Simulation summary

Task: estimate the r2SCAN result for substitutional C on Si sites at the Σ11 (113)[1-10] STGB in fluorite CoSi2 (2.13 solute atoms per nm²).
Answer: shortest C-Si distance 1.89 Å, shortest C-Co distance 2.12 Å and expansion normal to the boundary, relative to the clean one -0.13 Å

Q: What does r2SCAN give for interstitial C at the asymmetric 104° grain boundary (2 -3 5)/(-1 0 -1) in MnP-type NiSi (site ranked 76 of 147 from the most stable by a learned potential, 0.79 solute atoms per nm²) (remark: may depend on the cell's size)?
A: The shortest C-Si distance is 1.82 Å, the Bader charge of the C solute is -2.13 e and the Voronoi volume of the C solute is 8.2 Å³.